Computed values

Calculations on VFeRuSi [F-43m, No. 216] with r²SCAN yield an average net Bader charge per V atom of 1.10 e, an average net Bader charge per Fe atom of -0.09 e, an average net Bader charge per Ru atom of -1.07 e and an average net Bader charge per Si atom of 0.05 e.